According to DFT (PBE), Hf₂NbTi₂C₅ (R3m) ((0001) plane strained biaxially by +0.75%) has a DOS within ~0.2 eV of EF of 0.233 states/eV per atom, a strain energy Es of 2.111 meV per atom and a mean in-plane stress σ∥ (positive = tensile) of 4.038 GPa.

At the rev-vdW-DF2 level, Bi₂CoNiO₆ (P4mm) (-1% uniaxial deformation along [001]) shows a net magnetization of 0.14 μ_B/atom.

According to DFT-LDA, Mo (Im-3m) has a DOS within ~0.2 eV of EF of 0.622 states/eV per atom and a mean Fermi velocity ⟨vF⟩ of 8.169 10⁵ m/s.

At the DFT (PBEsol) level, Mn₃PtNi₂Sb₃ (P3m1) ((0001) plane strained biaxially by -2%) shows a net magnetization of 1.33 μ_B/atom.